Computed values

- Al₈Ga₂Pd₃ (space group Cmmm): r²SCAN electrons per atom (filled shells, Al 3p) 2.0, band centre from the Fermi level (filled shells, Al 3p) -4.28 eV
- PbLiRb₂F₆ (space group R3̄m): r²SCAN electrons per atom (filled shells, F 2p) 5.7, band centre from the valence band top (filled shells, F 2p) -3.02 eV
- C6H8N2O (space group P21/c): r2SCAN+rVV10 electrons per atom (filled shells, N 2p) 3.4, band centre from the valence band top (filled shells, N 2p) -5.04 eV
- Y3Zr3RuBi2 (space group P-62m): r2SCAN+rVV10 electrons per atom (filled shells, Y 4d) 2.1, band centre from the Fermi level (filled shells, Y 4d) -1.89 eV, electrons per atom (filled shells, Zr 4d) 3.0, band centre from the Fermi level (filled shells, Zr 4d) -1.73 eV, electrons per atom (filled shells, Ru 4d) 7.3, band centre from the Fermi level (filled shells, Ru 4d) -2.62 eV
- RhSi₆₄ (space group P4̄3m): r²SCAN electrons per atom (filled shells, Rh 4d) 8.6, band centre from the Fermi level (filled shells, Rh 4d) -2.89 eV, electrons per atom (filled shells, Si 3p) 2.8, band centre from the Fermi level (filled shells, Si 3p) -3.88 eV
- C₈H₁₄O₁₀S₂ (space group P2₁): r2SCAN+rVV10 electrons per atom (filled shells, S 3p) 1.4, band centre from the valence band top (filled shells, S 3p) -6.60 eV
- ThCu₂Na₂Se₄ (space group C2/m): r²SCAN electrons per atom (filled shells, Cu 3d) 9.8, band centre from the valence band top (filled shells, Cu 3d) -2.09 eV, electrons per atom (filled shells, Th 6d) 2.4, electrons per atom (filled shells, Th 5f) 0.7, band centre from the valence band top (filled shells, Th 5f) -1.92 eV, electrons per atom (filled shells, Se 4p) 4.8
- AlSc₂La (space group P4/mmm): r²SCAN electrons per atom (filled shells, Al 3p) 2.5, band centre from the Fermi level (filled shells, Al 3p) -2.29 eV
- TiSb₃P₆O₂₄ (space group R3): r2SCAN+U electrons per atom (filled shells, Ti 3d) 1.8, band centre from the valence band top (filled shells, Ti 3d) -6.54 eV, electrons per atom (filled shells, Sb 5s) 0.9, band centre from the valence band top (filled shells, Sb 5s) -10.76 eV, electrons per atom (filled shells, Sb 5p) 1.1, band centre from the valence band top (filled shells, Sb 5p) -9.23 eV
- Bi₂AlTi₈ (space group C2/m): r²SCAN electrons per atom (filled shells, Bi 6p) 3.8, band centre from the Fermi level (filled shells, Bi 6p) -3.55 eV
- PuScTl₂Se₄ (space group P2/m): r2SCAN+rVV10 electrons per atom (filled shells, Tl 6s) 1.9, band centre from the valence band top (filled shells, Tl 6s) -4.98 eV, electrons per atom (filled shells, Tl 6p) 0.9, electrons per atom (filled shells, Sc 3d) 1.6, electrons per atom (filled shells, Pu 6d) 2.1, electrons per atom (filled shells, Pu 5f) 5.3
- Sm2Pt3Ge5 (space group Ibam): r²SCAN electrons per atom (filled shells, Sm 5d) 2.2, band centre from the Fermi level (filled shells, Sm 5d) -3.15 eV, electrons per atom (filled shells, Pt 5d) 8.9, band centre from the Fermi level (filled shells, Pt 5d) -4.49 eV, electrons per atom (filled shells, Ge 4s) 1.4, band centre from the Fermi level (filled shells, Ge 4s) -9.46 eV
- ordered Ba₀.₅Sr₀.₅RhSi (space group P4mm): r2SCAN+rVV10 electrons per atom (filled shells, Ba 5p) 6.0, band centre from the Fermi level (filled shells, Ba 5p) -13.90 eV, electrons per atom (filled shells, Rh 4d) 8.5, band centre from the Fermi level (filled shells, Rh 4d) -3.25 eV, electrons per atom (filled shells, Si 3p) 3.1, band centre from the Fermi level (filled shells, Si 3p) -3.07 eV
- IrFe₁₄Ge (space group Cmmm): r²SCAN electrons per atom (filled shells, Fe 3d) 6.7, band centre from the Fermi level (filled shells, Fe 3d) -2.52 eV, electrons per atom (filled shells, Ir 5d) 8.1, band centre from the Fermi level (filled shells, Ir 5d) -3.60 eV, electrons per atom (filled shells, Ge 4s) 1.5, band centre from the Fermi level (filled shells, Ge 4s) -9.92 eV
- Zr3RhGa3 (space group Cmcm): r²SCAN electrons per atom (filled shells, Zr 4d) 3.0, band centre from the Fermi level (filled shells, Zr 4d) -1.73 eV, electrons per atom (filled shells, Rh 4d) 8.3, band centre from the Fermi level (filled shells, Rh 4d) -2.86 eV, electrons per atom (filled shells, Ga 4s) 1.1, band centre from the Fermi level (filled shells, Ga 4s) -7.00 eV
- GaCuPdNi (space group F4̄3m): r²SCAN electrons per atom (filled shells, Ni 3d) 8.9, band centre from the Fermi level (filled shells, Ni 3d) -1.67 eV, electrons per atom (filled shells, Pd 4d) 9.3, band centre from the Fermi level (filled shells, Pd 4d) -3.82 eV, electrons per atom (filled shells, Cu 3d) 9.7, band centre from the Fermi level (filled shells, Cu 3d) -2.85 eV
- Ti2NbSi (space group P4/mmm): r²SCAN electrons per atom (filled shells, Ti 3d) 2.9, band centre from the Fermi level (filled shells, Ti 3d) -1.51 eV, electrons per atom (filled shells, Nb 4d) 4.6, band centre from the Fermi level (filled shells, Nb 4d) -1.64 eV, electrons per atom (filled shells, Si 3p) 3.2, band centre from the Fermi level (filled shells, Si 3p) -3.17 eV
- Ga₂(HPO₃)₃·4H₂O (space group P2₁): r²SCAN electrons per atom (filled shells, P 3p) 1.5, band centre from the valence band top (filled shells, P 3p) -4.93 eV, electrons per atom (filled shells, O 2p) 5.0, band centre from the valence band top (filled shells, O 2p) -2.81 eV
- Hg₂Rb₃Br₅Cl₂ (space group I4/mmm): r2SCAN+rVV10 electrons per atom (filled shells, Cl 3p) 5.7, band centre from the valence band top (filled shells, Cl 3p) -1.90 eV
- C₁₄H₁₆N₂O₅S (space group P1̄): r2SCAN+rVV10 electrons per atom (filled shells, N 2p) 3.6, band centre from the valence band top (filled shells, N 2p) -3.99 eV, electrons per atom (filled shells, S 3p) 3.8, band centre from the valence band top (filled shells, S 3p) -2.73 eV
- K2Pd(SCN)4 (space group P21/c): r²SCAN electrons per atom (filled shells, N 2p) 3.6, band centre from the valence band top (filled shells, N 2p) -3.40 eV, electrons per atom (filled shells, S 3p) 4.2, band centre from the valence band top (filled shells, S 3p) -2.82 eV
- LaPdBi (space group P63mc): r2SCAN+rVV10 electrons per atom (filled shells, La 5d) 2.1, band centre from the Fermi level (filled shells, La 5d) -2.67 eV, electrons per atom (filled shells, La 4f) 0.2, band centre from the Fermi level (filled shells, La 4f) -2.05 eV, electrons per atom (filled shells, Pd 4d) 9.3, band centre from the Fermi level (filled shells, Pd 4d) -3.18 eV
- LaRh2GeN (space group Cmcm): r²SCAN electrons per atom (filled shells, La 5d) 1.8, band centre from the Fermi level (filled shells, La 5d) -2.91 eV, electrons per atom (filled shells, La 4f) 0.2, band centre from the Fermi level (filled shells, La 4f) -2.04 eV, electrons per atom (filled shells, Rh 4d) 8.1, band centre from the Fermi level (filled shells, Rh 4d) -2.82 eV
- TiK₂Si₃O₉ (space group P6₃/m): r²SCAN electrons per atom (filled shells, K 3p) 6.0, band centre from the valence band top (filled shells, K 3p) -11.45 eV, electrons per atom (filled shells, Ti 3d) 1.9, band centre from the valence band top (filled shells, Ti 3d) -3.26 eV, electrons per atom (filled shells, Si 3p) 0.9, band centre from the valence band top (filled shells, Si 3p) -4.29 eV
- W₂HfO₈ (space group P3̄m1): r2SCAN+rVV10 electrons per atom (filled shells, Hf 5d) 1.6, band centre from the valence band top (filled shells, Hf 5d) -3.28 eV, electrons per atom (filled shells, W 5d) 3.1, band centre from the valence band top (filled shells, W 5d) -3.48 eV, electrons per atom (filled shells, O 2p) 4.8, band centre from the valence band top (filled shells, O 2p) -1.96 eV
- SnNi₄La₂P₃ (space group P4̄m2): r²SCAN electrons per atom (filled shells, La 5d) 2.3, band centre from the Fermi level (filled shells, La 5d) -3.15 eV, electrons per atom (filled shells, La 4f) 0.2, band centre from the Fermi level (filled shells, La 4f) -2.01 eV, electrons per atom (filled shells, Ni 3d) 8.9, band centre from the Fermi level (filled shells, Ni 3d) -2.05 eV
- SnAgF₅ (space group C2/c): r²SCAN electrons per atom (filled shells, Ag 4d) 9.9, band centre from the valence band top (filled shells, Ag 4d) -0.63 eV, electrons per atom (filled shells, Sn 5s) 0.5, band centre from the valence band top (filled shells, Sn 5s) -8.27 eV, electrons per atom (filled shells, Sn 5p) 0.6, band centre from the valence band top (filled shells, Sn 5p) -5.80 eV
- Co₂CuCsCl₈ (space group R3̄): r2SCAN+U+rVV10 electrons per atom (filled shells, Cl 3p) 5.5, band centre from the valence band top (filled shells, Cl 3p) -2.07 eV
- CoNdGe₃ (space group I4mm): r²SCAN electrons per atom (filled shells, Ge 4p) 2.7, band centre from the Fermi level (filled shells, Ge 4p) -3.61 eV
- PuRb₄O₅ (space group I4/m): r2SCAN+U electrons per atom (filled shells, Rb 4p) 5.9, band centre from the valence band top (filled shells, Rb 4p) -10.82 eV, electrons per atom (filled shells, Pu 6d) 1.7, band centre from the valence band top (filled shells, Pu 6d) -3.18 eV, electrons per atom (filled shells, Pu 5f) 4.7, band centre from the valence band top (filled shells, Pu 5f) -1.94 eV
- MnPtCr2O8 (space group Cmmm): r2SCAN+U electrons per atom (filled shells, Mn 3d) 4.8, band centre from the Fermi level (filled shells, Mn 3d) -4.66 eV, electrons per atom (filled shells, Pt 5d) 7.4, band centre from the Fermi level (filled shells, Pt 5d) -4.69 eV, electrons per atom (filled shells, Cr 3d) 4.0, band centre from the Fermi level (filled shells, Cr 3d) -3.19 eV
- SnAuAg₂S₄ (space group I4̄2m): r²SCAN electrons per atom (filled shells, Sn 5p) 1.9, electrons per atom (filled shells, S 3p) 4.7, band centre from the Fermi level (filled shells, S 3p) -3.28 eV